DFT results

Within DFT-r2SCAN, Ga2 Mg3 O18 W4 (space group P321, #150) (non-spin-polarized) is found to have a mean atomic volume of 11.0 A^3/atom.
Li3CuGa2Al2Ge8N16 (space group Pm) was studied in DFT-r2SCAN, where its shear modulus of elasticity equals 103 GPa and its E-modulus equals 258 GPa.
Within DD-RSH-CAM with spin-orbit coupling, spinel CdGa$_{2}$O$_{4}$ is found to have a calculated difference between the lowest direct and fundamental band gaps (E$_{dir}$ − E$_{g}$) in DD-RSH-CAM of 0.07 eV.
the (101) Ag2 Ge1 Hg1 S4 surface (space group I$\bar{4}$2m, #121) was studied in DFT-r2SCAN, where its surface energy per unit area equals 0.32 J/m2.
Al1 Ba4 Cu7 O6 Sc2 (space group I4/mmm, #139) was studied in DFT-r2SCAN, where its net magnetic moment μ equals 0.00 μB per atom.
Within DFT-HSE06, a neutral sulfur vacancy defect in Al1 Ba2 S2 Sb1 (space group Pnma, #62) is found to have a change in net magnetic moment per vacancy of 0.00 Bohr magnetons.
SrBi2O4 (space group C2/m) (orbitals: Bi O Sr) was studied in r²SCAN+rVV10, where its calculated smallest direct bandgap minus fundamental bandgap of an isolated layer equals 0.13 eV, its isolated-layer ionization energy IE (work function if metallic) equals 4.89 eV, its vacuum-level shift from one side of a freestanding layer to the other equals 0.00 eV, its calculated E$_{g}$(monolayer) − E$_{g}$(bulk) equals 0.53 eV and its 2D magnetization M$_{2D}$ of a freestanding layer equals 0 μB per nm².
Experimentally, ZrSi (FeB type, Pnma) has a formation enthalpy of -37 kcal/mol (298 K). β-ZrSi was studied in DFT-r2SCAN, where its heat of formation equals -0.98 eV atom⁻¹.
Er2Sn2SiTe (space group Cmcm) was studied in DFT-r2SCAN, where its D$_{calc}$ equals 8.06 g/cm^3, its energy above the lowest-energy combination of other phases equals 60 meV per atom and its density of states at the Fermi energy equals 0.41 per eV per atom.
Within DFT-r2SCAN, the (001) O6 Sr1 Ta2 surface (space group I4/mmm, #139) is found to have a surface energy per unit area of 1.25 J/m2.
Nb1 Ni1 Pd2 (space group I4/mmm, #139) was studied in DFT-r2SCAN, where its shear modulus of elasticity equals 90 GPa and its E-modulus equals 238 GPa.
Within DFT-r2SCAN, La1 Ni1 O4 Sr1 (space group Cmcm, #63) is found to have a heat of formation of -2.65 eV atom⁻¹.
Within DFT-r2SCAN, N6 Ta3 Y1 (space group P2$_{1}$/m, #11) is found to have a mean atomic volume of 11.4 A^3/atom.
Within DFT-r2SCAN, Cu4 In1 Mg1 (space group F$\bar{4}$3m, #216) is found to have a net magnetic moment μ of 0.00 μB per atom.
Within DFT-r2SCAN, Al2 O6 Sr1 Th1 (space group I$\bar{4}$2m, #121) is found to have a net magnetic moment μ of 0.00 μB per atom.
Ba2 Bi3 La2 (space group R$\bar{3}$m, #166) was studied in DFT-r2SCAN, where its shear modulus of elasticity equals 11 GPa and its E-modulus equals 28 GPa.
Within DFT-HSE06, CaAl2ThO6 (space group R32) is found to have a calculated VBM–CBM gap of 6.55 eV.
In experiments on Ga1 Te1 (monoclinic, C2/m), the density is 5.44 g/cm³. Within DFT-r2SCAN, Ga1 Te1 (space group P6$_{3}$/mmc, #194) is found to have a D$_{calc}$ of 5.13 g/cm^3 and a cohesive energy E$_{c}$ of 2.99 eV atom⁻¹.
Ba3 Cr1 O5 (space group P4/mmm, #123) was studied in DFT-r2SCAN, where its net magnetic moment μ equals 0.00 μB per atom.
Within DFT-r2SCAN, the (120) surface of CsGeOF (space group Pna21) is found to have a surface energy per unit area of 0.21 J/m2.
Within the study of doping limits (r²SCAN, against HSE06's band edges), Al1 Ge2 Li1 P4 (space group I$\bar{4}$, #82) is found to have a lowest Fermi level attainable by p-type doping, referenced to the VBM of 0.86 eV, an n-type doping limit below the CBM of 0.49 eV and a lower of the n-type and p-type doping limits of 0.49 eV.
Within DFT-r2SCAN, Ag2 O7 Ta2 (space group Fd$\bar{3}$m, #227) is found to have a heat of formation of -1.97 eV atom⁻¹.
Within r²SCAN+rVV10, Li1 N2 Na1 Sn2 (space group Pmn2$_{1}$, #31) is found to have a mean atomic volume of 16.4 A^3/atom.
Within r²SCAN+rVV10, the (210) surface of La3CBi (space group Pm-3m) is found to have a workfunction of 2.66 eV.
Within derived from HSE06, and from the study of doping limits (r²SCAN, against HSE06's band edges), Li1 Se2 Si1 (space group P$\bar{1}$, #2) is found to have an energy span from the hole-doping limit to the electron-doping limit of 1.09 eV.
Within r²SCAN+U, CdNiPd3O8 (space group R-3m) is found to have a bulk modulus B$_{0}$ of 108 GPa.
Sc6Mg2B8F (space group P3m1) was studied in DFT-PBEsol, where its bulk modulus B$_{0}$ equals 115 GPa.
O1 Zr3 (space group Imma, #74) was studied in DFT-r2SCAN, where its average surface energy of the equilibrium crystal shape equals 1.89 J/m2, its surface area fraction of the dominant form on the equilibrium crystal shape equals 23 %, its Wulff shape flatness equals 1.05, its elongation ratio of the Wulff shape equals 1.01, its Wulff shape sphericity Ψ equals 0.96 and its energy of formation for a particle 5 nanometres in size equals -1.248 eV atom⁻¹.
Ba21 F48 Tl2 (space group Cmmm, #65) was studied in DFT-r2SCAN, where its D$_{calc}$ equals 5.04 g/cm^3, its energy above the lowest-energy combination of other phases equals 39 meV per atom and its cohesive energy E$_{c}$ equals 5.17 eV atom⁻¹.
Within RPBE, the (001) Co3 Pt1 surface (space group P2/c, #13) (slab: large) is found to have an energy of oxygen adsorption with the revised Perdew–Burke–Ernzerhof (RPBE) functional of 0.01 eV.
Ag2 Al2 Pb1 S8 Sn3 (space group P2$_{1}$, #4) was studied in HSE06 with spin-orbit coupling, where its HSE06 band gap including spin-orbit coupling equals 2.17 eV, its valence-band-edge spin splitting calculated with HSE06 equals 2 meV, its HSE06 spin splitting at the conduction band minimum equals 4 meV, its coefficient of the k-linear term in the conduction-band-edge spin splitting calculated with HSE06 equals 0.14 eV Å, its Rashba contribution to the spin texture at the conduction band edge (HSE06) equals 0.00 % and its valence-band-edge valley splitting calculated with HSE06 equals 0.000 meV.
Within DFT-r2SCAN, an interstitial helium atom in Al2 Ca2 Ni10 Y3 (space group Imm2, #44) is found to have a He-induced change in net cell magnetic moment (one atom added) of 0.00 Bohr magnetons.